First-principles data

Compound; Space group; System; Theory; Remark; Result
Ta5Ge3; I4/mcm; (101) surface, ending in Ta over Ge; r2SCAN meta-GGA; -; vertical relaxation of surface tantalum (negative towards the centre of the slab) -0.49 Å
CdSiP2; I-42d; P vacancy; DD-RSH-CAM; further charges may be stable; "zero-phonon line energy E_ZPL for capture of a hole by the defect with charge -1 1.07 eV; lattice reorganization energy λ (h⁺ capture, initial q = -1) 0.22 eV; average phonon energy for hole capture in charge state -1 33 meV; lower-bound estimate of the Huang–Rhys parameter S for hole trapping in charge state -1 6.8; classical nonradiative hole-trapping barrier (defect charge -1 before capture) 0.79 eV; peak photon energy emitted if hole capture by the -1 charge state is radiative 0.84 eV"
Al5C3N; P6_3mc; nitrogen-site silicon; r2SCAN with HSE06 band edges; further charges may be stable; "unpaired-spin count for q = 0 1; unpaired-spin count for q = -1 0.00"
Ca6GaN5; P6_3/mcm; nitrogen-site carbon, site 6g at 0.7 0 0.25, in the growth that favours it most; r2SCAN with HSE06 band edges; -; "defect formation energy of the +1 charge state for EF at the valence band edge 2.09 eV; defect formation energy of the 0 charge state for EF at the valence band edge 2.57 eV; defect formation energy of the -1 charge state for EF at the valence band edge 4.04 eV"
Ba3Sc2HfO9; P-3m1; (11-20)-oriented surface, top layer half a layer of O, then Ba3Sc2HfO3; r2SCAN meta-GGA; -; direction-averaged surface stress (tensile positive) -0.2 N/m
MgZn2(AsO4)2; P2_1/c; zinc-site dysprosium, in the growth that favours it most; r2SCAN with HSE06 band edges; -; E_form (EF at midgap) 1.15 eV
L21 Ni2ZrIn; -; (100)-oriented surface, top layer half a layer of Ni, then ZrIn; r2SCAN meta-GGA; -; direction-averaged surface stress (tensile positive) 1.3 N/m
layered perovskite Sr2IrO4; -; (001)-oriented surface, top layer O, then Sr; r2SCAN meta-GGA; -; WF 2.25 eV